First-principles data

electron-impact production of Cl⁺ from gaseous BeCl with neutral Be and 2 free electrons in the final state / B2GP-PLYP-D3(BJ)//ωB97X-D3(BJ) (remark: not checked against measurements) / E_th (thermochemical, 0 K): 16.88 eV
dissociative (e,2e) reaction of gas-phase InF2Br leading to neutral InFBr and the F⁺ ion / B2GP-PLYP-D3(BJ)//ωB97X-D3(BJ) (remark: not checked against measurements) / E_th (thermochemical, 0 K): 21.72 eV
the gas-phase ion-pair formation e⁻ + AlH2(SMe) → AlH(SMe)⁺ + H⁻ + e⁻ / ωB97M-V//ωB97X-D3(BJ) (remark: not checked against measurements) / E_th (thermochemical, 0 K): 9.65 eV
the gas-phase dissociative electron attachment e⁻ + IrBr2 → IrBr + Br⁻ / B2GP-PLYP-D3(BJ)//ωB97X-D3(BJ) (remark: not checked against measurements) / E_th (thermochemical, 0 K): 0.15 eV
gas-phase dissociative electron attachment e⁻ + Si(tBu)Cl3 → SiCl3⁻ + tBu / ωB97M-V//ωB97X-D3(BJ) (remark: not checked against measurements) / E_th (thermochemical, 0 K): 0.70 eV
Cl-atom loss on electron ionization of gaseous GeCl3(NC4H8) (products: GeCl2(NC4H8)⁺ + Cl + 2 e⁻), ligand: pyrrolidino / PBE0-D3(BJ)//ωB97X-D3(BJ) (remark: not checked against measurements) / E_th (thermochemical, 0 K): 10.95 eV
gas-phase dissociative ionization e⁻ + NiCpH → NiCp⁺ + H + 2 e⁻ / PBE0-D3(BJ)//ωB97X-D3(BJ) (remark: not checked against measurements) / E_th (thermochemical, 0 K): 9.57 eV
gas-phase dissociative ionization e⁻ + RhCp(PMe3) → RhCp⁺ + PMe3 + 2 e⁻ / r²SCAN-D4//ωB97X-D3(BJ) (remark: not checked against measurements; a ground state's spin is unsure) / E_th (thermochemical, 0 K): 8.71 eV
gas-phase ion-pair formation e⁻ + Mo(NtBu)Cl → Mo(NtBu)⁺ + Cl⁻ + e⁻ / r²SCAN-D4//ωB97X-D3(BJ) (remark: not checked against measurements) / E_th (thermochemical, 0 K): 7.41 eV
gas-phase dissociative ionization e⁻ + GeMe3(NH2) → GeMe2(NH2)⁺ + CH3 + 2 e⁻ / CCSD(T)//ωB97X-D3(BJ) (remark: not checked against measurements) / E_th (thermochemical, 0 K): 9.33 eV
electron-impact ion-pair formation from gas-phase SnH2Br giving SnHBr⁺ and H⁻ / B2GP-PLYP-D3(BJ)//ωB97X-D3(BJ) (remark: not checked against measurements) / E_th (thermochemical, 0 K): 9.88 eV
gas-phase reaction e + Sb(CF3) → CF3⁺ + Sb + 2e / ωB97M-V//ωB97X-D3(BJ) (remark: not checked against measurements) / E_th (thermochemical, 0 K): 11.04 eV
electron-impact ion-pair formation from gas-phase CoClBr2 giving CoBr2⁺ and Cl⁻ / r²SCAN-D4//ωB97X-D3(BJ) (remark: not checked against measurements; a ground state's spin is unsure) / E_th (thermochemical, 0 K): 8.56 eV
gas-phase dissociative electron attachment e⁻ + LiMe → Li⁻ + CH3 / r²SCAN-D4//ωB97X-D3(BJ) (remark: not checked against measurements) / E_th (thermochemical, 0 K): 1.32 eV
dissociative ionization channel e⁻ + Zn(O2CH) → O2CH⁺ + Zn + 2e⁻ (gas phase, rearranged cation) / PBE0-D3(BJ)//ωB97X-D3(BJ) (remark: not checked against measurements) / E_th (thermochemical, 0 K): 9.74 eV
gas-phase dissociative electron attachment e⁻ + HfCpCl → HfCl + Cp⁻ / PBE0-D3(BJ)//ωB97X-D3(BJ) (remark: not checked against measurements; a ground state's spin is unsure) / E_th (thermochemical, 0 K): 2.96 eV
dissociative electron attachment to gas-phase Ta(OH)3 forming OH⁻ and Ta(OH)2 / CCSD(T)//ωB97X-D3(BJ) (remark: not checked against measurements; a ground state's spin is unsure) / E_th (thermochemical, 0 K): 3.49 eV
gas-phase dissociative electron attachment e⁻ + TaO(OMe)3 → Ta(OMe)3 + O⁻ / PBE0-D3(BJ)//ωB97X-D3(BJ) (remark: not checked against measurements) / E_th (thermochemical, 0 K): 6.46 eV
gas-phase ion-pair formation e⁻ + CoCp(PH3) → Co(PH3)⁺ + Cp⁻ + e⁻ / PBE0-D3(BJ)//ωB97X-D3(BJ) (remark: not checked against measurements) / E_th (thermochemical, 0 K): 7.92 eV
formation of the CO⁺/RuI(CO)3⁻ ion pair in electron collisions with free RuI(CO)4 molecules / r²SCAN-D4//ωB97X-D3(BJ) (remark: not checked against measurements) / E_th (thermochemical, 0 K): 12.20 eV
the gas-phase dissociative electron attachment e⁻ + AsOBr → AsBr + O⁻ / ωB97M-V//ωB97X-D3(BJ) (remark: not checked against measurements) / E_th (thermochemical, 0 K): 3.58 eV
the gas-phase ion-pair formation e⁻ + GaMe2(OtBu) → GaMe(OtBu)⁺ + CH3⁻ + e⁻ / B2GP-PLYP-D3(BJ)//ωB97X-D3(BJ) (remark: not checked against measurements) / E_th (thermochemical, 0 K): 9.37 eV
the gas-phase dissociative ionization e⁻ + WF2Cl3 → WF2Cl2⁺ + Cl + 2 e⁻ / ωB97M-V//ωB97X-D3(BJ) (remark: not checked against measurements) / E_th (thermochemical, 0 K): 11.58 eV
the gas-phase dissociative ionization e⁻ + ZrF3Cl → ZrF3⁺ + Cl + 2 e⁻ / B2GP-PLYP-D3(BJ)//ωB97X-D3(BJ) (remark: not checked against measurements) / E_th (thermochemical, 0 K): 13.03 eV
electron-induced ion-pair dissociation of gaseous Si2H5(NiPr2) into Si2H5⁻ and rearranged NiPr2⁺, parent molecule: (diisopropylamino)disilane / B2GP-PLYP-D3(BJ)//ωB97X-D3(BJ) (remark: not checked against measurements) / E_th (thermochemical, 0 K): 6.99 eV
gas-phase electron-impact dissociative ionization e + TiF3(NH3) → TiF3⁺ + NH3 + 2e / ωB97M-V//ωB97X-D3(BJ) (remark: not checked against measurements) / E_th (thermochemical, 0 K): 10.49 eV
the gas-phase ion-pair formation e⁻ + ScCl3(AsH3) → ScCl3⁻ + AsH3⁺ + e⁻ / PBE0-D3(BJ)//ωB97X-D3(BJ) (remark: not checked against measurements) / E_th (thermochemical, 0 K): 8.66 eV
reaction Pt(O2CH)(g) + e⁻ → Pt⁻(g) + O2CH(g) / ωB97M-V//ωB97X-D3(BJ) (remark: not checked against measurements) / E_th (thermochemical, 0 K): 1.38 eV
the gas-phase dissociative electron attachment e⁻ + NiCl(OH) → Ni(OH)⁻ + Cl / PBE0-D3(BJ)//ωB97X-D3(BJ) (remark: not checked against measurements; a ground state's spin is unsure) / E_th (thermochemical, 0 K): 3.17 eV
dissociative attachment (e + BCl → B⁻ + Cl, gas phase) / r²SCAN-D4//ωB97X-D3(BJ) (remark: not checked against measurements) / E_th (thermochemical, 0 K): 4.68 eV
dissociative electron attachment to gas-phase AsBr3 yielding Br⁻ and AsBr2 / ωB97M-V//ωB97X-D3(BJ) (remark: not checked against measurements) / E_th (thermochemical, 0 K): -0.79 eV
the gas-phase dissociative electron attachment e⁻ + AsH2Ph → AsHPh⁻ + H / ωB97M-V//ωB97X-D3(BJ) (remark: not checked against measurements) / E_th (thermochemical, 0 K): 1.57 eV